Q: What does HSE06 give for N on O's site in amorphous Ga2O3 (mean over sites) (remark: this method missed its lab check; a learned potential made the glass)?
A: The vertical (Franck–Condon) 0 → -1 transition level above the VBM is 3.48 eV and the E$_{CBM}$ − ε$_{vert}$(0→-1) is 0.27 eV.

Q: What does HSE06 give for Se replacing O in amorphous SiO$_2$ (averaged over sites) (remark: this method missed its lab check; a learned potential made the glass; HSE06 spreads holes too much in silica; only 2 of 6 sites gave a value)?
A: The vertical (Franck–Condon) +1 → +2 transition level above the VBM is -0.60 eV and the E$_{CBM}$ − ε$_{vert}$(+1→+2) is 8.12 eV.